Formula, Space group, System, Theory, Result
SrPuO4, "R-3m, no. 166", "P-for-O substitution (4-fold site), site fraction 1/16", r²SCAN+SOC, total spin moment per cell 6.832 μ_B; maximum atom-resolved spin moment 2.755 μ_B; magnitude of the largest atomic orbital magnetic moment 1.515 μ_B
Pd2Au8Ag, "C2/m, no. 12", -, optB88-vdW, computed energy gap 0.0 eV